Simulation summary

- ordered Cd0.6Hg0.4S(100) (Imm2), 8.3 Å thick layer: DFT (r2SCAN) computed smallest direct gap 1.583 eV
- lithium lutetium telluride (LiLuTe2) (R-3m), (11-20) slab, 18.9 Å thick layer: HISS+SOC computed smallest direct gap 1.847 eV
- MgTl2SiTe4(100) (I-42m), 8.3 Å thick layer: HISS computed smallest direct gap 1.715 eV
- ordered Si0.5Ge0.5(001) (Fmmm), H-capped slab of thickness 14.6 Å: r2SCAN+SOC computed smallest direct gap 0.786 eV